Computed values

r²SCAN+U run on AcPaMo2O8 (I-4) finished: magnetic moment on the protactinium atom = 0.16 μ_B
HSE run on rhombohedral AsBaISr (R3m) finished: theoretical minimum vertical gap between the valence and conduction bands = 2.03 eV, theoretical band gap with SOC = 1.88 eV, theoretical minimum vertical band gap in the presence of SOC = 1.99 eV
HSE run on monoclinic LuO₇Si₂Y (C2) finished: theoretical band gap = 6.57 eV
r²SCAN run on tetragonal AlCrO₆Rh (P4₂nm) finished: modulus of the chromium nuclear quadrupole coupling e²Qq/h = 22.0 MHz, highest ν_NQR(Cr) = 12.3 MHz, principal component of the electric field gradient at the rhodium site = 11.8 ×10²¹ V/m², η of the EFG at Rh = 0.14
r²SCAN+U+rVV10 run on trigonal Cl₆MnPuRb (P3̄1c) finished: mean atomic volume = 31.5 A^3/atom
r²SCAN+rVV10 run on triclinic C₈H₈Cu₃Na₂O₁₆ (P1̄) finished: convex hull distance ΔE_hull = 156 meV/atom, cohesive energy per atom = 4.83 eV atom⁻¹, mass density = 2.41 g cm⁻³
r²SCAN+rVV10 run on Hg2MnTe3 (P3m1) finished: Mn–Te nearest-neighbor distance = 2.72 Å, Hg–Te nearest-neighbor distance = 2.81 Å
r²SCAN run on β-TiFeH (Pmma) finished: Fe–H nearest-neighbor distance = 1.70 Å, Ti–H nearest-neighbor distance = 2.17 Å
r²SCAN run on orthorhombic Ga₈In₃ (Immm) finished: average QTAIM atomic volume of In = 25.5 Å³, average QTAIM atomic volume of Ga = 19.8 Å³
r²SCAN+U run on monoclinic O₄TiV (C2/m) finished: modulus of the vanadium nuclear quadrupole coupling e²Qq/h = 8.83 MHz, highest ν_NQR(V) = 1.89 MHz
r²SCAN+rVV10 run on triclinic C₇H₅NOS (P1̄) finished: convex hull distance ΔE_hull = 216 meV/atom, cohesive energy per atom = 5.20 eV atom⁻¹, mass density = 1.60 g cm⁻³
r²SCAN+rVV10 shifted to the HSE06 gap run on triclinic C₅H₅N₉ (P1̄) finished: refractive index at 589 nm at 19° to the c axis = 1.49, n(589 nm) at 34° from the a axis = 2.01, 589 nm refractive index along an indicatrix axis inclined at 53° to b = 2.39
r²SCAN run on tetragonal BaInMg₂Si (I4mm) finished: 11 component of the elastic stiffness tensor in Voigt notation = 80.3 GPa, 12 component of the elastic stiffness tensor in Voigt notation = 26.9 GPa, 13 component of the elastic stiffness tensor in Voigt notation = 26.3 GPa, 33 component of the elastic stiffness tensor in Voigt notation = 79.6 GPa, 44 component of the elastic stiffness tensor in Voigt notation = 44.7 GPa, 66 component of the elastic stiffness tensor in Voigt notation = 33.9 GPa
r²SCAN+rVV10 shifted to the HSE06 gap run on monoclinic Br₈CeRb₂Sr (P2/m) finished: index of refraction for c-polarized light (589 nm) = 1.94, refractive index along the a axis at 589 nm = 2.00, RI at 589 nm (along b) = 2.13
r²SCAN run on La3Au2N (C2/c) finished: mean atomic volume = 26.1 A^3/atom
r²SCAN run on La2InF2 (I4/mmm) finished: average QTAIM atomic volume of La = 23.0 Å³, average QTAIM atomic volume of In = 41.3 Å³, average QTAIM atomic volume of F = 12.9 Å³
r²SCAN shifted to the HSE06 gap with spin–orbit coupling run on monoclinic Na₂ScTe₄Y (P2/m) finished: long-wavelength refractive index = 2.70, ε∞ = 7.29, index of refraction at 589 nm = 3.30, birefringence in the long-wavelength limit = 0.230, Δn at 589 nm = 0.676, direct absorption onset at α = 1 μm⁻¹ = 1.97 eV
r²SCAN run on MnIr5 (Amm2) finished: formation energy from the elements = -0.10 eV atom⁻¹
r²SCAN+rVV10 run on orthorhombic BaPdSbSn (Cmcm) finished: formation energy from the elements = -0.87 eV atom⁻¹
r²SCAN run on monoclinic Ag₂Pd₃Se₂ (C2/m) finished: bare conduction-electron plasma energy Ep = 3.14 eV, minimum unscreened plasma energy over polarizations = 2.43 eV, lowest-energy plasmon = 12.64 eV, Q_LSP (−ε′/ε″) at 633 nm = 0.14, solar energy absorption of an opaque layer = 47 %, luminous transmittance of a 10 nm thick film = 37 %
r²SCAN run on rhombohedral BaCu₂Rh (R3m) (remark: metallic, and in good metals electrons carry most of the heat) finished: κe (Wiedemann–Franz, 300 K) = 59 W m⁻¹ K⁻¹, ratio of bulk to shear moduli (K/G) = 2.84, compressional wave velocity = 3.78 km/s, shear sound velocity = 1.85 km/s, average sound speed v_avg = 2.08 km/s, T_Debye = 222 K, minimum phonon thermal conductivity = 0.53 W m⁻¹ K⁻¹
r²SCAN run on monoclinic As₃BrO₆Pb₂ (P2₁/m) finished: me* (6° from [001]) = 0.83 m0, electron effective mass along [010] = 0.90 m0, electron effective mass m* along a direction tilted 6° from the reciprocal axis a* = 1.5 m0
r²SCAN run on MgZrZnGa (Pmmm) finished: bulk modulus B0 = 92 GPa
r²SCAN run on monoclinic Ga₄MgO₇ (C2/c) finished: per-atom electron population of the occupied Ga(4s) states = 0.5, occupied Ga 4s band center relative to the valence band maximum = -5.36 eV, per-atom electron population of the occupied Ga(4p) states = 0.7, occupied Ga 4p band center relative to the valence band maximum = -3.13 eV, per-atom electron population of the occupied O(2p) states = 5.0, occupied O 2p band center relative to the valence band maximum = -2.09 eV
r²SCAN run on monoclinic O₆Pr₆S₇Ti₂ (P2₁/m) finished: per-atom electron population of the occupied Pr(5d) states = 1.5, occupied Pr 5d band center relative to the valence band maximum = -3.08 eV, per-atom electron population of the occupied Ti(3d) states = 2.1, occupied Ti 3d band center relative to the valence band maximum = -4.07 eV, per-atom electron population of the occupied O(2p) states = 4.8, occupied O 2p band center relative to the valence band maximum = -3.58 eV
r²SCAN run on ScZr2Ru4Al (R-3m) finished: bulk modulus B0 = 187 GPa
r²SCAN run on tetragonal Li₃Pd₄Sb (I4/mmm) finished: per-atom electron population of the occupied Pd(4d) states = 9.5, occupied Pd 4d band centre relative to EF = -3.03 eV, per-atom electron population of the occupied Sb(5s) states = 1.5, occupied Sb 5s band centre relative to EF = -10.40 eV, per-atom electron population of the occupied Sb(5p) states = 3.5, occupied Sb 5p band centre relative to EF = -4.49 eV
HSE run on triclinic GaSe₂ (P1) finished: theoretical minimum vertical gap between the valence and conduction bands = 2.15 eV, theoretical band gap with SOC = 2.01 eV
r²SCAN run on Ni2PtSb6 (P-31m) finished: Ni–Sb nearest-neighbor distance = 2.53 Å, Pt–Sb nearest-neighbor distance = 2.70 Å
r²SCAN run on L10 MnPd (P4/mmm) finished: theoretical band gap = 0.00 eV
r²SCAN+U run on tetragonal BaCuLa₂O₅ (I4cm) finished: convex hull distance ΔE_hull = 50 meV/atom, mass density = 6.73 g cm⁻³
r²SCAN run on trigonal Ga₂K₂O₇Sb₂ (P3̄m1) finished: convex hull distance ΔE_hull = 0.0 meV/atom, cohesive energy per atom = 4.34 eV atom⁻¹, mass density = 4.04 g cm⁻³, formation energy per atom including spin-orbit coupling = -1.847 eV atom⁻¹